Computed values

AgGeSb2 in I-42d
functional: r2SCAN+rVV10
theoretical bandgap energy: 0.00 eV

Ag2OF in P2/m
functional: DFT-r2SCAN
total DOS at the Fermi energy: 0.08 per eV per atom

NiCoB(210) in Pnma
functional: DFT-r2SCAN
work function: 5.13 eV

CrSc2ZnO6 in P2_1/c
functional: r2SCAN+U
E_f: -2.91 eV atom⁻¹

hexagonal yttrium hydroxide
functional: r2SCAN+rVV10
total magnetic moment per atom: 0.00 Bohr magnetons per atom

NbMgLiO4 in P4_122
functional: G0W0 with the Bethe-Salpeter equation (from r2SCAN)
theoretical Eg^opt (G0W0+BSE): 4.80 eV
lowest direct exciton energy (G0W0+BSE): 4.84 eV
theoretical binding energy of the exciton associated with the optical gap: 1.50 eV

Cs2Os2O3(PO4)2 in R32
functional: DFT-HSE06
E_f: -1.75 eV atom⁻¹

VTaO3F4 in Cc
functional: derived from r2SCAN and from the RPA on formation and cohesion (on r2SCAN's orbitals)
unsigned error in the DFT E_form relative to RPA: 0.24 eV atom⁻¹

GaZn2Sc in Pnma
functional: DFT-r2SCAN
cell volume per atom: 16.3 Å^3/atom

MnS2 in Pa-3
functional: DFT (LDA)
shear modulus of elasticity: 107 GPa
Young's modulus of elasticity: 268 GPa

lithium hexahydridoplatinate(IV) in Fm-3m
functional: DFT-r2SCAN
cell volume per atom: 8.3 Å^3/atom

Sn2CoMnTh(101) in P4/nmm
functional: DFT-r2SCAN
surface energy σ: 1.14 J/m²

Ni2C in Pnnm
functional: DFT-r2SCAN
E_f: 0.17 eV atom⁻¹

Rb2PbLa6SnTe6 in Fm-3m
functional: r2SCAN+rVV10
shear modulus of elasticity: 26 GPa
Young's modulus of elasticity: 66 GPa

Co3Se4 in P-31m
functional: DFT-r2SCAN
bulk elastic modulus: 79 GPa

nickel molybdate in I4_1md
functional: r2SCAN+U
volumetric mass density: 5.62 g/cm3